With optB88-vdW, we obtain for As substituting for Te (site 2 of 4) in Pt4SSe3Te4 [P3m1] (25% As) a density of states within about 0.4 eV of the Fermi energy of 0.363 states/eV per atom.